crystal & space group & case & functional & remark & surface energy [J/m2] \\
\hline
intermetallic ZrNb3Mn8 & Cm & (010) slab & r2SCAN & - & 2.14 \\
TaV5C3 (tantalum vanadium carbide) & C2/m & (111) slab & r2SCAN & - & 2.84 \\
Nb4CrC4 (niobium chromium carbide) & I4/m & (100) slab & r2SCAN & - & 2.32 \\
NaHgBi & Pnma & (101) surface & r2SCAN+rVV10 & perhaps lowered by a distortion & 0.41 \\